At the PBEsol on HSE06 geometries level, In on Hf's site (charge -1; 0.6 Å into the amorphous HfO2 from the interface; nearest its centre are In at 0.0 Å, O at 2.0 Å and O at 2.0 Å) in a stack of amorphous HfO2 on amorphous InGaZn4O7 (remark: atoms' shifts narrowly missed their lab check; one small model of the interface) shows a defect-induced initial-state O 1s binding-energy shift for one atom 3.6 Å from the defect center (higher-valued of 2 site types at that distance) of -0.11 eV, an initial-state Zn 2p BE with the defect minus that without it, for one atom 3.6 Å from the defect center of 0.02 eV, an initial-state Hf 4f BE with the defect minus that without it, for one atom 3.7 Å from the defect center of -0.23 eV and an initial-state O 1s BE with the defect minus that without it, for one atom 3.7 Å from the defect center of -0.02 eV.
According to PBEsol on HSE06 geometries, an O vacancy with added 2 H (charge +4; 0.5 Å into the amorphous SiO2 from the interface; nearest its centre are H at 0.9 Å, O at 1.5 Å and O at 2.1 Å) in a stack of monoclinic HfO2(001) on amorphous SiO2 (remark: atoms' shifts narrowly missed their lab check; one small model of the interface; atoms move off their sites; the passivant doesn't stay bonded at the defect) has an initial-state O 1s BE with the defect minus that without it, for one atom 1.5 Å from the defect center of 3.32 eV, an initial-state O 1s BE with the defect minus that without it, for one atom 2.1 Å from the defect center of 1.14 eV, an initial-state O 1s BE with the defect minus that without it, for one atom 2.3 Å from the defect center of 0.89 eV, an initial-state Si 2p BE with the defect minus that without it, for one atom 2.8 Å from the defect center of 1.77 eV, an initial-state O 1s BE with the defect minus that without it, for one atom 2.9 Å from the defect center of 1.06 eV and an initial-state O 1s BE with the defect minus that without it, for one atom 3.2 Å from the defect center of 1.56 eV.
According to PBEsol on HSE06 geometries, interstitial H (charge -1; 3.7 Å into the amorphous HfO2 from the SiO2/HfO2 interface nearest the channel's lower face; nearest its centre are H at 0.0 Å, Hf at 2.0 Å and Hf at 2.2 Å) in a stack of HfO2/SiO2 bilayer on (110) silicon (remark: atoms' shifts narrowly missed their lab check; one small model of the interface; includes a wider rearrangement of the stack) has a defect-induced initial-state O 1s binding-energy shift for one atom 2.7 Å from the defect center (higher-valued of 2 site types at that distance) of -0.05 eV, an initial-state O 1s BE with the defect minus that without it, for one atom 2.9 Å from the defect center of 0.03 eV, an initial-state Hf 4f BE with the defect minus that without it, for one atom 3.0 Å from the defect center of -0.25 eV, an initial-state Hf 4f BE with the defect minus that without it, for one atom 3.1 Å from the defect center of -0.07 eV, an initial-state O 1s BE with the defect minus that without it, for one atom 3.2 Å from the defect center of -0.45 eV and an initial-state O 1s BE with the defect minus that without it, for one atom 3.3 Å from the defect center of -0.17 eV.
At the PBEsol on HSE06 geometries level, a Si dangling bond (backed by three O) with added Br (charge 0; 2.9 Å into the amorphous SiO2 from the interface; nearest its centre are Br at 1.1 Å, Si at 1.1 Å and O at 2.2 Å) in a stack of SiO2 film on the Si(001) substrate (remark: atoms' shifts narrowly missed their lab check; one small model of the interface) shows an initial-state O 1s BE with the defect minus that without it, for one atom 3.7 Å from the defect center of 0.04 eV, a defect-induced ΔEB(Si 2p) (initial state, averaged over 2 atoms 3.8 Å from the defect center) of 0.10 eV, an initial-state O 1s BE with the defect minus that without it, for one atom 3.9 Å from the defect center of -0.11 eV, an initial-state O 1s BE with the defect minus that without it, for one atom 4.4 Å from the defect center of 0.08 eV, a defect-induced chemical shift of the oxygen 1s binding energy (initial state, one atom, lower-valued of 2 environments at 4.5 Å from the defect centre) of 0.02 eV and a defect-induced initial-state O 1s binding-energy shift for one atom 4.5 Å from the defect center (higher-valued of 2 site types at that distance) of 0.08 eV.